Calculated properties

Within rev-vdW-DF2, NH2NH adsorbed on Rh(100) is found to have a d$_{min}$(N–Rh), adsorbate N to surface Rh of 2.03 angstrom, a N–H bond length in the adsorbate of 1.03 angstrom and an intra-adsorbate N–N bond length of 1.46 angstrom.